Computed values

Within HSE06, the (110) facet of Hf3Zn2 (No. 123) (6.8 Å film) (remark: doubtful: it includes the strain energy of another functional's geometry) is found to have a surface energy of 1.9 J/m^2.
The (10-10) facet of YScPt (No. 189) (12.2 Å film) was studied in r2SCAN, where its surface energy equals 1.3 J/m^2.
The (001) facet of FePt2 (No. 139) (22.6 Å film) was studied in MACE-MPA-0 (machine-learned potential), where its surface energy equals 1.5 J/m^2.
Within r2SCAN, the (10-10) facet of C14 Laves phase Mg2Eu (10.8 Å film) is found to have a surface energy of 0.7 J/m^2.
The (10-10) surface of ScHfP2 (R-3m) (6.4 Å film) was studied in r2SCAN, where its surface energy equals 2.2 J/m^2.
Within PBEsol, the (010) surface of Sc6Sb3AsSe2 (C2/m) (11.8 Å film) is found to have a surface energy of 1.0 J/m^2.
Within HSE06, the (001) surface of Sr2VN3 (C2/c) (6.1 Å film) is found to have a surface energy of 1.0 J/m^2.
Within SevenNet-l3i5 (machine-learned potential), the (100) facet of Rb3Cd2Cl7 (No. 139) (7.8 Å film) is found to have a surface energy of 0.1 J/m^2.
Within r²SCAN+D3(BJ), the (11-20) facet of MgScCu2Ga2 (No. 164) (6.4 Å film) is found to have a surface energy of 1.8 J/m^2.
Within LDA, the (110) facet of Sc4TiIr5 (No. 123) (6.5 Å film) (remark: doubtful: it includes the strain energy of another functional's geometry) is found to have a surface energy of 2.5 J/m^2.
The (10-10) facet of Ti3Nb3GeSi2 (No. 189) (5.9 Å film) was studied in MACE-MPA-0 (machine-learned potential), where its surface energy equals 2.4 J/m^2.
The (0001) surface of Ta4Mo3 (R-3m) (6.5 Å film) was studied in SevenNet-l3i5 (machine-learned potential), where its surface energy equals 2.7 J/m^2.